Calculations on the thallium vanadium oxide TlVO3 [Cm] with r²SCAN yield a formation energy of -2.06 eV per atom.

With PBE, we obtain for Na3MoCl6 [P-31c] a formation energy of -1.48 eV per atom.

Calculations on the Sr-Cu-Al compound SrCuAl2 [Cmcm] with r²SCAN yield a formation energy of -0.33 eV per atom.

With r²SCAN+U, we obtain for scheelite GdCrO4 a formation energy of -2.74 eV per atom.

Calculations on B5C2 [C2/m] with r²SCAN yield a formation energy of 0.01 eV per atom.

With PBE, we obtain for PrRuSi2 [P21/m] a formation energy of -0.81 eV per atom.

With r²SCAN, we obtain for BaPtSn [P63/mmc] a formation energy of -0.84 eV per atom.

Calculations on MnCr2O2F4 [P42/mnm] with r²SCAN+U+rVV10 yield a formation energy of -2.67 eV per atom.

With r²SCAN+rVV10, we obtain for Ca5Sb2Te3Cl10 [R-3m] a formation energy of -2.11 eV per atom.

With r²SCAN, we obtain for CuVI3 [P63/m] a formation energy of -0.55 eV per atom.

Calculations on BiCdO2Cl [I4mm] with r²SCAN+rVV10 yield a formation energy of -1.36 eV per atom.

With r²SCAN, we obtain for Na2IrP [P4/nmm] a formation energy of -0.43 eV per atom.

Calculations on the gadolinium chromium gallium germanide GdCr2GaGe [I4mm] with r²SCAN yield a formation energy of -0.42 eV per atom.

With r²SCAN+rVV10, we obtain for CuZn(OH)2F2 [Fdd2] a formation energy of -1.58 eV per atom.

With r²SCAN+U, we obtain for the sodium nickel iron fluoride NaNiFeF7 [Imma] a formation energy of -2.39 eV per atom.

Calculations on the Na-Mg-Bi compound NaMgBi [P4/nmm] with r²SCAN+rVV10 yield a formation energy of -0.53 eV per atom.

Calculations on the actinium zinc zirconium oxide Ac2ZnZrO6 [R-3] with HSE06 yield a formation energy of -3.12 eV per atom.

With r²SCAN+rVV10, we obtain for the rubidium samarium scandium selenide Rb2SmScSe4 [R-3m] a formation energy of -1.93 eV per atom.

With r²SCAN+U+rVV10, we obtain for WTcCl7 [C2/m] a formation energy of -1.01 eV per atom.

Calculations on BaLaCuFeO5 [Pmm2] with r²SCAN+U yield a formation energy of -2.42 eV per atom.

Calculations on the cesium chromium arsenide Cs2Cr7As6 [C2/m] with PBE yield a formation energy of -0.22 eV per atom.

Calculations on the sodium zinc phosphide NaZnP [P6_3/mmc] with PBE yield a formation energy of -0.45 eV per atom.

Calculations on (H3O)Br·H2O [P-1] with r²SCAN+rVV10 yield a formation energy of -0.92 eV per atom.

Calculations on the barium gold oxide BaAu2O4 [I4_1/a] with PBE yield a formation energy of -1.08 eV per atom.